First-principles data

We ran DFT (PBEsol) on an Ag-on-Ge substitution (site 3 of 3) in triclinic CaGe2O5 (site fraction 1/8) and found that its total spin magnetic moment of the cell is 1 μB and its highest spin moment of any atom is 0.292 μB.
When neutral H at an interstitial site in monoclinic Cd3Zn2S2Te3 (space group Cm) (cell size N_atoms = 30) is calculated with Hartree-Fock (remark: doubtful: the run may have ended in a false, metastable or unconverged electronic or spin state), the total spin magnetic moment of the cell is 0.500 μB and the highest spin moment of any atom is 0.142 μB.
When a neutral Cd vacancy (site 1 of 3) in monoclinic Cd3Zn4O7 (space group Cm) (cell size N_atoms = 28) is calculated with AM05 (remark: doubtful: the moment doesn't fit the electron count, so bands are partly filled on this k-mesh), the total spin magnetic moment of the cell is 1.838 μB and the highest spin moment of any atom is 0.324 μB.
We ran TASK on a neutral Cl vacancy in trigonal CsMnBiCl6 (space group P312) (cell size N_atoms = 27) (remark: doubtful: the run may have ended in a false, metastable or unconverged electronic or spin state) and found that its total spin magnetic moment of the cell is 16 μB.
We ran DFT (LDA) on a neutral O vacancy in tetragonal Rb4IrO4 (space group I4/m) (cell size N_atoms = 36) (remark: not the ground state) and found that its total spin magnetic moment of the cell is 8 μB and its highest spin moment of any atom is 1.422 μB.
When a neutral Zn vacancy in orthorhombic ZnO (space group Pbca) (cell size N_atoms = 32) is calculated with rVV10 (remark: doubtful: the moment doesn't fit the electron count, so bands are partly filled on this k-mesh), the total spin magnetic moment of the cell is 1.84 μB and the highest spin moment of any atom is 0.216 μB.
We ran r²SCAN+D3(BJ) on Cd substituting for Al (site 2 of 2) in Al2B4N5As (space group R3) (1 in 8) and found that its total spin magnetic moment of the cell is 1 μB and its highest spin moment of any atom is 0.119 μB.
We ran optB88-vdW on a neutral Sn-on-Te antisite defect (site 1 of 3) in monoclinic Pb5SnSe3Te3 (space group Cm) (cell size N_atoms = 36) (remark: doubtful: the moment doesn't fit the electron count, so bands are partly filled on this k-mesh) and found that its total spin magnetic moment of the cell is 0.545 μB and its highest spin moment of any atom is 0.118 μB.
We ran r²SCAN+D3(BJ) on an As-on-S substitution in rhombohedral Zn4SSe2Te (space group R3m) (site fraction 1/4) (remark: doubtful) and found that its total spin magnetic moment of the cell is 0.481 μB and its highest spin moment of any atom is 0.049 μB.
When a Ni-on-B substitution in cubic BAs (site fraction 1/27) is calculated with DFT (r2SCAN) (remark: doubtful), the total spin magnetic moment of the cell is 0.185 μB and the highest spin moment of any atom is 0.079 μB.
When As substituting for S (site 2 of 2) in SeS (space group P212121) (1 in 16) is calculated with TM, the total spin magnetic moment of the cell is 0.999 μB and the highest spin moment of any atom is 0.255 μB.
When a neutral C-on-Cl antisite defect (site 1 of 3) in tetragonal Sr6CSeCl6 (space group P4/mmm) (cell size N_atoms = 28) is calculated with DFT (r2SCAN), the total spin magnetic moment of the cell is 2.998 μB.